ilmenite-type CuVO3 (space group R-3)
functional: r²SCANh
onset of strong absorption (10 per μm): 1.597 eV
reflectance at 589 nm: 55.38 %
refractive index at 589 nm: 4.231
extinction coefficient at 589 nm: 3.251
refractive index at 193 nm: 1.117
extinction coefficient at 193 nm: 1.263

W2SnTe4Se2 (space group #156)
functional: r²SCAN+rVV10
density: 8.027 g/cm³
mean distance to the nearest neighbour: 2.727 Å
lattice constant a: 3.617 Å
lattice constant c: 21.09 Å
mean distance from the Sn site to its 6 nearest neighbours: 2.709 Å

Mn2Rh3Ge (space group #164), pressurized to 3 GPa
functional: rVV10
volume: 14 Å³/atom

ordered BBr1.5I1.5 (space group #174), pressurized to 1 GPa
functional: DD-r²SCANH
calculated band gap: 4.6 eV